Task: estimate the DFT-LDA result for GeSiO4 in C2/m, #12 (remark: doubtful: it includes the strain energy of another functional's geometry).
Answer: E_form -2.52 eV atom⁻¹

Task: estimate the r2SCAN+D4 result for GaAlO3 in R3 (remark: doubtful: it includes the strain energy of another functional's geometry).
Answer: E_form -2.78 eV atom⁻¹

Task: estimate the DFT (PBE) result for aluminium oxide in R3m, #160.
Answer: E_form -2.89 eV atom⁻¹
As measured, Al2O3 (α, R-3c) has a formation enthalpy of -399 kcal/mol (298 K).

Task: estimate the MACE-MPA-0 (machine-learned potential) result for TaSi2 in I4/mmm.
Answer: E_form -0.40 eV atom⁻¹
Measurements on TaSi2 (P6222) find a formation enthalpy of -27.9 kcal/mol, or -0.403 eV/atom (298 K).

Task: estimate the PW91 result for W2Fe4ZnSn in R-3m, #166 (spin-polarized, FM) (remark: doubtful: it includes the strain energy of another functional's geometry).
Answer: E_form 0.13 eV atom⁻¹

Q: What does DFT (PBEsol) give for TiAuLi2 in P4/mmm, #123?
A: The E_form is 0.02 eV atom⁻¹.

Task: estimate the DFT (PBE) result for ZnAuAg2 in Pmm2.
Answer: E_form -0.08 eV atom⁻¹

Q: What does DFT (PBE) give for ZrSiC2 in P63mc, #186 (remark: doubtful: it includes the strain energy of another functional's geometry)?
A: The E_form is -0.03 eV atom⁻¹.